[r2SCAN meta-GGA] amorphous InGaZnO4 of low density (5.53 g/cm³), Ga atom (with a share of the trapped electrons; neighbours O at 1.86, 1.87 and 1.88 Å; nearest metal Ga at 2.40 Å; 2.53 Å from the defect) at an O vacancy holding one H (charge -1; as H on metal; the missing O was bonded to 1 In and 2 Ga; nearest metals Ga at 1.6 Å, In at 2.1 Å, Ga at 2.5 Å, Zn at 3.4 Å and In at 3.5 Å) (remark: a learned potential made the glass; metals trap two of the electrons, and in HSE06 such forms are almost never as stable as charge +1; includes a lasting rearrangement of the glass): excess s-electron population in the atomic sphere over that of the same atom in the absence of the defect = 0.08